formula, system, theory, remark, lower bound on the orders of magnitude by which uptake is faster on Cu(111) than on ZrO2 at 150 °C, "upper bound for the uptake rate on Cu(111) relative to that on ZrO2, as log10, at 150 °C"
"bare Cu(111) versus hydroxylated monoclinic ZrO2(-111), with 4.5 bridging OH per nm²", "initial uptake of HfCl4 after the inhibitor (dimethylamino)trimethylsilane (100 Pa; a full layer wherever it stays), precursor at 10 Pa", transition-state theory on optB88-vdW//r2SCAN+rVV10 (no better than guessing on published processes), "r2SCAN+rVV10 missed its lab check on sticking probabilities; first steps on ideal surfaces, not a film's selectivity; the limits are for a further step that takes 1 s or no time; this approach missed its lab check on selectivity", 3.4, 11.4